{"compound": "an O vacancy in amorphous InGaZnO4", "system": "168-atom sample no. 8, Fermi level at the conduction band minimum, against ½O2", "method": "HSE06 (relaxed in HSE06)", "remark": "a learned potential made the glass; not checked against measurements", "ΔE_f of the most stable configuration among the sites, q = 0 [eV]": 2.31}
{"compound": "wurtzite ZnO with Mg on 33.3% of the cation sites", "system": "(0001) film at -1% biaxial strain, one quasi-random Zn32Mg16O48 cell, lowest unconstrained path found for polarization reversal in 48 formula units", "method": "HSE06 on r2SCAN+rVV10 geometries", "remark": "not checked against measurements", "polarization switching barrier [meV per formula unit]": 54.8}
{"compound": "gas-phase reaction SiBr3N(CH3)2 → CH3NCH2 + SiHBr3", "method": "ωB97M(2)//PBE0-D3(BJ)", "remark": "not checked against measurements", "ΔH_298K of reaction [kJ/mol]": 167.9}
{"compound": "near-interface Si dangling bond with one Ge and two Si back-bonds under HfO2/SiO2 on Si-strained Si0.75Ge0.25(001)", "system": "0.4 Å into the Si0.75Ge0.25 from interface 1, the upper (001) face of Si0.75Ge0.25 against SiO2, total charge 0, reaction: Si• + H2 → Si-H + H", "method": "r²SCAN", "remark": "one path at one site in one model; the released atom ends up bonded, not free; the same calculation in HSE06 missed its lab check", "initial-state energy on the reaction path, measured from the bare neutral dangling bond and isolated H2 [eV]": -0.26, "reaction energy referenced to isolated reactants, with the products fully separated [eV]": 1.20}
{"compound": "α-cristobalite SiO2(101) slab with single (Q3) silanols at a coverage of 4.9 nm⁻²", "system": "Hf atom (bonded to 4 O, and to 2 O of the surface) of intact adsorbed Hf(OMe)4, θ = 0.61 nm⁻²", "method": "PBEsol ΔSCF on r2SCAN+rVV10 geometries", "remark": "its lab check passed, but had no case like this; its calibration, in a metal, may not carry over; less sure for a transition metal in a compound", "Hf 4f7/2 core ionization energy (relative to the vacuum level of the surface with no adsorbate, calibrated using one experimental peak) [eV]": 21.34}
{"compound": "gas-phase dissociative electron attachment e⁻ + MoO2MeCl → MoO2Cl + CH3⁻", "method": "ωB97M-V//ωB97X-D3(BJ)", "remark": "not checked against measurements", "thermochemical threshold E_th(0 K) [eV]": 2.87}
{"compound": "gas-phase dissociative electron attachment e⁻ + BH2(tBu) → BH2 + tBu⁻", "method": "CCSD(T)//ωB97X-D3(BJ)", "remark": "not checked against measurements", "thermochemical threshold E_th(0 K) [eV]": 4.11}
{"compound": "the reaction H2O* + Cl* → HCl* + OH* on Ni-terminated δ-Ni2Si(100) (axes b < a < c)", "method": "rev-vdW-DF2", "remark": "not checked against measurements", "ΔE_rxn (species adsorbed separately) [eV]": 0.80}
{"compound": "reaction Rh(CH2CHCHCH2)Cp(g) + 9 (CH3)2NNH2(g) → Rh(s) + 9 CH3NCH2(g) + 9 HCN(g) + 29/2 H2(g)", "method": "ωB97M-V with measured sublimation enthalpies", "remark": "this method missed its lab check", "298 K reaction enthalpy [eV]": 10.86}
{"compound": "bare m-HfO2(-111) surface", "system": "C atom (bonded to 3 H and N; C-N 1.45 Å; one of 7 alike) of intact adsorbed Hf(NMe2)4, θ = 0.76 nm⁻²", "method": "r2SCAN ΔSCF on r2SCAN+rVV10 geometries", "remark": "its lab check passed, but had no case like this", "C 1s core ionization energy (relative to the vacuum level of the surface with no adsorbate, calibrated using one experimental peak) [eV]": 290.46}
{"compound": "gas-phase reaction ZnMe(NEtMe) → ZnHMe + MeN=CHMe", "method": "ωB97M-V//PBE0-D3(BJ)", "remark": "not checked against measurements", "ΔH‡ (298 K), one step [kJ/mol]": 167.9, "one-step free-energy barrier, ΔG‡, at T = 298 K and p = 1 bar [kJ/mol]": 168, "one-step free-energy barrier, ΔG‡, at T = 500 K and p = 1 bar [kJ/mol]": 168, "one-step free-energy barrier, ΔG‡, at T = 700 K and p = 1 bar [kJ/mol]": 167}
{"compound": "free-standing (110) slab of tetragonal (P42/nmc) Hf0.5Zr0.5O2 with 6 cation layers", "system": "indexed on a 3.6 × 3.6 × 5.2 Å cell, Hf and Zr in alternate planes, in-plane lattice relaxed, with areas as cut, bare", "method": "r2SCAN+rVV10", "remark": "not checked against measurements", "d_1,2 (cation layers numbered from the surface, mean of both surfaces) [Å]": 2.617, "d_2,3 (cation layers numbered from the surface, mean of both surfaces) [Å]": 2.572, "d_3,4 (cation layers numbered from the surface, mean of both surfaces) [Å]": 2.561}
{"compound": "gaseous GeCl(NMe2)2⁻", "system": "singlet, anion of: chlorobis(dimethylamido)germanium", "method": "ωB97X-D3(BJ)", "Ge Hirshfeld charge [e]": 0.09, "Cl Hirshfeld charge [e]": -0.39, "minimum Hirshfeld charge of any NMe2 ligand [e]": -0.36, "highest Hirshfeld charge on an NMe2 ligand [e]": -0.34}
{"compound": "a free-standing (001) film of 6 cation layers cut from anatase (I41/amd) TiO2", "system": "2×2 cell, with 3 × (O replaced by NH) on each face per 57 Å² cell", "method": "r2SCAN+rVV10", "remark": "not checked against measurements; sensitive to the arrangement of H", "absolute vacuum-level difference between the two surfaces [eV]": 0.00, "ionization potential change ΔI compared with the bare slab (bulk valence band top to vacuum level, both faces averaged) [eV]": -0.42}
{"compound": "polar orthorhombic (Pca21) HfO2 with Al on 6.25% of the cation sites and compensating vacancies on 1.56% of the O sites", "system": "clamped to the polar phase's (111) plane at +1% biaxial strain, in its own lowest orientation, one quasi-random Hf30Al2O63 cell", "method": "PBEsol", "remark": "not checked against measurements", "energy relative to the polar o-phase (Pca2_1) film [meV per formula unit]": 0.0}
{"compound": "amorphous In-Zn-O with In:Zn = 1:5", "system": "Zn atom (bonded to 4 O; 3.90 Å from the defect) (the higher in coupling of 2 such) at interstitial H (charge -1; as H on metal; nearest metals Zn at 1.6 Å, Zn at 1.7 Å, Zn at 2.4 Å, Zn at 2.6 Å and Zn at 3.1 Å)", "method": "r²SCAN", "remark": "such values missed their lab check; a learned potential made the glass; usually not the lowest form at this charge", "QCC C_Q for Zn-67 [MHz]": -16.5, "quadrupolar asymmetry": 0.81}